Calculated properties

crystal, symmetry, case, functional, remark, result
low-cristobalite SiO2(101) carrying 4.9 single silanol (≡Si–OH) sites per nm², -, "etch step (*CH2)SiF(CH3)2 + H2O(g) → *CH3 + SiF(CH3)2(OH)(g) (H2O breaking the last Si-C back bond), 1.63 nm² surface cell", HSE06-D3(BJ)//r²SCAN+rVV10 with a CCSD(T) cluster correction, r2SCAN+rVV10 missed its lab check on barriers, barrier height ΔE‡ above the adsorbed pre-reaction complex 2.49 eV; ΔE‡ measured from the separated reactants 1.86 eV; backward barrier from the surface-bound products 3.07 eV
O vacancy with added 2 F near the interface of SiO2 on the polar faces of 4H-SiC, -, "0.7 Å into the a-SiO2 from interface 2, (000-1) C face of 4H-SiC in contact with SiO2", r²SCAN, one site in one model; its depth differs with its charge; the same calculation in HSE06 missed its lab check, 0/-2 trap level above the valence band edge of 4H-SiC 2.06 eV
P_In near the Al2O3/In-terminated InP(001) interface, -, "0.9 Å into the InP from interface 1, the upper cation-terminated (001) face of InP against Al2O3, at a site bonded to 2 O + 2 P, Fermi level at the VBM of InP, against black P and tetragonal In", HSE06, one site in one model; a charge may be bound only by the small cell; a hybrid's energy for a metal is a doubtful reference; not checked against measurements, defect formation energy in charge state +1 -0.23 eV
an extra Nb atom in amorphous Ru50Ti50, -, "relaxed from the largest voids, mean over sites", PBEsol on r²SCAN geometries, not checked against measurements; a learned potential made the glass, solution energy with bulk niobium as the reference state 0.21 eV; saddle-point energy of the lowest-barrier hop relative to bulk Nb 1.53 eV
wurtzite GaN co-doped with Ca (8.33% of cation sites) and Si (8.33% of cation sites), -, "(0001) layer biaxially strained by 0%, one Ga40Ca4Si4N48 quasirandom cell, no configurational averaging", r²SCAN+rVV10, not checked against measurements, electromechanical coupling coefficient k_t² 1.9 %
orthorhombic TiSi (titanium monosilicide), Pnma, "Ni impurity, chemical potentials bounded by the elemental phases or spontaneous vacancy formation, competing compounds not considered", optB86b-vdW on r²SCAN geometries, not checked against measurements, "equilibrium E_a for interstitial diffusion from the ground-state site, Ti-rich 4.03 eV; equilibrium E_a for interstitial diffusion from the ground-state site, Si-rich 2.60 eV"
an O vacancy near the interface of SiO2 on Si(001) (model 3), -, "0.1 Å into the amorphous SiO2 from interface 1, total charge 0, reaction: Si-Si + H2O → Si-OH + H-Si", HSE06, one path at one site in one model; not checked against measurements, barrier for the forward reaction 1.73 eV; energy of the transition state relative to the final state 2.42 eV; reaction energy -0.68 eV
1st TS for Si-O cleavage with HF2⁻(aq) as the etching species and the Si(OSiH3)(OH)2-OSiH3 cluster standing in for SiO2, -, "2 further explicit waters, etchant at 1 mol/L, associative path; at this point: Si-F forms", B3LYP-D4/C-PCM, -, interatomic distance r(Si-O) for the bond to the departing group 1.680 Å; magnitude of the imaginary wavenumber 128 cm-1; incipient Si–F bond length 2.167 Å; entering group–reaction centre–leaving group angle 178 deg
trigonal Al3Ni2, P-3m1, "atomic site-swapping disorder, long-range atomic order 0.50, ordered limit 1, random limit 0", LDA on PBEsol geometries, the lattice partly rebuilt itself on relaxing; not fully relaxed, DOS at E_F 0.36 states/(eV atom); ΔE per atom with respect to the ideal crystal 0.226 eV atom⁻¹
clean Ge(100)-p(2×2) surface with asymmetric dimers, -, "C atom (in C4H10AlO; bonded to 3 H and Al) of the adsorbed product of the step AlMe2(OiPr) → AlMe(OiPr)* + Me*, θ = 0.78 nm⁻²", r²SCAN ΔSCF on r²SCAN+rVV10 geometries, not checked against measurements; the product may have lower forms, C 1s XPS chemical shift vs. gas-phase DMAI (its C bonded to 3 H and Al) -0.99 eV; initial-state part of the C 1s shift (relative to C bonded to 3 H and Al in gaseous AlMe2(OiPr)) 1.06 eV; screening contribution to the C 1s CLS vs. C bonded to 3 H and Al in gas-phase dimethylaluminum isopropoxide -2.05 eV
nitrogen replacing a dangling-bond germanium atom back-bonded to three germanium atoms close to the Ge(001)–GeO2 interface, -, 1.4 Å from interface 2 on the Ge side, HSE06, one site in one model; shallow levels aren't counted, "q(E_F = E_VBM), Ge 0.00 e; equilibrium charge state at E_F = E_C in Ge -2 e"
wurtzite GaN, P63mc, "B on Ga's site next to Ca on Ga's site, net spin 1 μB at charge 0 and 0 μB at charge -1", HSE06 + one-dimensional multiphonon theory, "such values missed their lab check badly, and real capture can be far faster", "electron capture cross section by direct multiphonon emission at 300 K for the defect in charge state 0 3.1e-22 cm²; electron capture cross section by direct multiphonon emission at 150 K for the defect in charge state 0 4e-23 cm²; electron capture cross section by direct multiphonon emission at 450 K for the defect in charge state 0 2.7e-21 cm²; direct multiphonon electron capture coefficient at 300 K for the defect in charge state 0 8.1e-15 cm³/s; apparent activation energy for thermally activated electron capture, from σ_n(T) near 300 K, capture at charge 0 0.12 eV"
amorphous Ga-Zn oxide (Ga:Zn = 5:1), -, "O atom (bonded to 3 Ga and 1 Zn; 3.63 Å from the defect) at an O vacancy (charge 0; the missing O was bonded to 3 Ga; nearest metals Ga at 1.5 Å, Ga at 1.6 Å, Ga at 2.2 Å, Ga at 3.1 Å and Zn at 3.5 Å)", r²SCAN, such values missed their lab check; a learned potential made the glass, C_Q(¹⁷O) -1.70 MHz; η (EFG) 0.70
an O vacancy with added S near the interface of amorphous HfO2 on amorphous In2O3, -, 2.4 Å into the amorphous In2O3 from interface 1, HISS, one site in one model; a metastable level in HSE06; includes a wider rearrangement of the stack; the same calculation in HSE06 missed its lab check, +3/+2 trap level above the valence band edge of amorphous In2O3 1.79 eV
isolated O adatom on clean β-Mo2N(001), -, -, transition-state theory on r²SCAN+rVV10 with rev-vdW-DF2's prefactor, this method missed its lab check on barriers; the slab's magnetism may be an artefact, single-path hopping rate in the second most favourable direction at 25 °C 18000 s⁻¹; single-path hopping rate in the second most favourable direction at 100 °C 1e+06 s⁻¹; single-path hopping rate in the second most favourable direction at 250 °C 1e+08 s⁻¹; single-path hopping rate in the second most favourable direction at 400 °C 1.3e+09 s⁻¹
gaseous BCl2(OEt), -, name: dichloro(ethoxy)borane, binary-encounter-Bethe (BEB) theory on G0W0 levels//ωB97X-D3(BJ), this method missed its lab check, maximum total electron-impact ionization cross section 15.4 Å²